DFT results

At the BEEF-vdW level, Mn3Co4Ge [Fmmm] shows a DOS near EF (about ±0.4 eV) of 0.629 states/eV per atom, a near-EF spin polarization of 76.30 % and a largest single-site spin moment (m_max) of 2.931 μB. According to WC, Ba6Zn2HgIn3 [Immm] (+6.75% shear strain between [010] and [100]) has a DOS near EF (about ±0.4 eV) of 0.767 states/eV per atom. At the GGA-PBEsol level, ZrTiNi2Ge2 [Pmn21] (remark: doubtful: the average over energy may be far from the value at the Fermi level itself, and can even change the other way) shows a DOS near EF (about ±0.4 eV) of 0.520 states/eV per atom. At the r2SCAN-L level, Ti3B2O [Immm] shows a DOS near EF (about ±0.4 eV) of 0.245 states/eV per atom. At the BLYP level, Fe3B [#121] (+3% biaxial strain in the (001) plane) shows a DOS near EF (about ±0.4 eV) of 0.871 states/eV per atom, a near-EF spin polarization of -2.99 % and a largest single-site spin moment (m_max) of 1.947 μB. According to GFN1-xTB (tight binding), W3NbS4Se4 [#187] has a DOS near EF (about ±0.4 eV) of 0.446 states/eV per atom. According to r²SCAN, PtPdCo6Zr8 [#10] has a DOS near EF (about ±0.4 eV) of 0.768 states/eV per atom, a near-EF spin polarization of 18.98 %, a Hill-averaged shear modulus GH of 52.00 GPa, an aggregate Young's modulus Y (VRH) of 138.8 GPa, a largest single-site spin moment (m_max) of 1.613 μB and a Poisson's ratio (Voigt–Reuss–Hill average) of 0.334. At the GGA-PBEsol level, IrZnBr6 [#147] shows a DOS near EF (about ±0.4 eV) of 0.638 states/eV per atom. At the r²SCAN level, ZrTaCSn [#164] shows a DOS near EF (about ±0.4 eV) of 0.370 states/eV per atom. According to optB88-vdW, Sn6Cu5Au [#12] (+6.75% shear strain between [001] and [010]) has a DOS near EF (about ±0.4 eV) of 0.353 states/eV per atom. At the OFR2 level, Pd9Mn2Zr [#123] (+2.4% uniaxial strain along [100], other dimensions held) shows a DOS near EF (about ±0.4 eV) of 0.717 states/eV per atom, a near-EF spin polarization of 3.23 % and a largest single-site spin moment (m_max) of 3.984 μB. According to LDA, GaPu [#65] has a DOS near EF (about ±0.4 eV) of 2.000 states/eV per atom, a near-EF spin polarization of 59.71 % and a largest single-site spin moment (m_max) of 4.553 μB. According to r²SCAN, AlCuPtMn [#216] (spins parallel) has a DOS near EF (about ±0.4 eV) of 0.384 states/eV per atom, a near-EF spin polarization of -15.22 % and a largest single-site spin moment (m_max) of 3.916 μB. At the optB86b-vdW level, ordered Mo0.5W0.5ZrS4 [#156] shows a DOS near EF (about ±0.4 eV) of 0.237 states/eV per atom. At the r2SCAN+rVV10 level, SnVTa2Se8 [#156] (-2% uniaxial strain along [11-20]) shows a DOS near EF (about ±0.4 eV) of 0.417 states/eV per atom, a near-EF spin polarization of 30.83 %, a largest single-site spin moment (m_max) of 1.454 μB, an E_strain of 2.823 meV per atom and a uniaxial normal stress (compression negative) of -2.295 GPa. At the optB86b-vdW level, Ta8N [P42/mnm] shows a DOS near EF (about ±0.4 eV) of 0.797 states/eV per atom. According to r²SCAN, TlRuCrO6 [P-31c] has a DOS near EF (about ±0.4 eV) of 0.424 states/eV per atom, a near-EF spin polarization of 74.19 %, a largest single-site spin moment (m_max) of 2.273 μB and a ΔE vs. P312 order of 0.066 meV per atom. At the r²SCAN level, PbCuHf [#62] shows a DOS near EF (about ±0.4 eV) of 0.494 states/eV per atom. According to HSE, AlIrNbLi [#111] (-1.6% biaxial strain in the (100) plane) has a DOS near EF (about ±0.4 eV) of 0.105 states/eV per atom, an E_strain of 6.542 meV per atom and an average in-plane stress (tensile positive) of -4.534 GPa. At the GGA-PBEsol level, Pt6AgAuZn4 [I4/mmm] shows a DOS near EF (about ±0.4 eV) of 0.319 states/eV per atom, a Hill-averaged shear modulus GH of 60.97 GPa, an aggregate Young's modulus Y (VRH) of 166.3 GPa, a second-order elastic constant C11 of 268.6 GPa, a second-order elastic constant C12 of 171.3 GPa and a second-order elastic constant C13 of 183.1 GPa. According to r2SCAN+D3(BJ), Ru2TaZrBa4O12 [#166] (+1% biaxial strain in the (0001) plane, other dimensions held) has a DOS near EF (about ±0.4 eV) of 0.226 states/eV per atom, a near-EF spin polarization of -99.22 % and a largest single-site spin moment (m_max) of 0.958 μB. At the GGA-PBEsol level, Ag5Cu4Ge2Sb [P3m1] shows a DOS near EF (about ±0.4 eV) of 0.345 states/eV per atom. According to HSE, Hf3TaSiGe [C2] has a DOS near EF (about ±0.4 eV) of 0.325 states/eV per atom. According to GGA-PBEsol, ScLa5As6 [#12] has a DOS near EF (about ±0.4 eV) of 0.190 states/eV per atom. At the r2SCAN+rVV10 level, CuZn7O8 [#123] (+2% biaxial strain in the (110) plane) shows a DOS near EF (about ±0.4 eV) of 0.076 states/eV per atom, a near-EF spin polarization of -79.63 % and a largest single-site spin moment (m_max) of 0.641 μB. At the r²SCAN level, InAu6Cr [#123] (no spin) shows a DOS near EF (about ±0.4 eV) of 0.843 states/eV per atom and an energy relative to the FM-initialized state of 2605 meV per Cr atom. At the optB88-vdW level, C18H12AgS12 [#2] shows a DOS near EF (about ±0.4 eV) of 0.137 states/eV per atom. At the GGA-PBEsol level, tetragonal Nb5Ge3 (-0.5% biaxial strain in the (100) plane) shows a DOS near EF (about ±0.4 eV) of 0.447 states/eV per atom, an E_strain of 1.036 meV per atom and an average in-plane stress (tensile positive) of -2.031 GPa. At the r²SCAN level, Ag3AlF8 [C222] (-2% uniaxial strain along [100]) shows a DOS near EF (about ±0.4 eV) of 0.496 states/eV per atom, an E_strain of 0.828 meV per atom and a uniaxial normal stress (compression negative) of -0.601 GPa. At the GGA-PBEsol level, PdPt2Ca3Sr [#166] (R-3m order with 25% unlike pairs) shows a DOS near EF (about ±0.4 eV) of 0.323 states/eV per atom and an energy difference ΔE with respect to the R3m arrangement having 50% dissimilar-atom pairs of 16.88 meV per atom. According to r²SCAN, Sn3Sb2Se6 [#162] (+0.75% shear strain between [11-20] and [0001]) has a DOS near EF (about ±0.4 eV) of 0.138 states/eV per atom, an E_strain of 0.130 meV per atom and a shearing stress of 0.194 GPa. At the r2SCAN+SOC level, Ti2PtSiGe [Pmc21] shows a DOS near EF (about ±0.4 eV) of 0.603 states/eV per atom.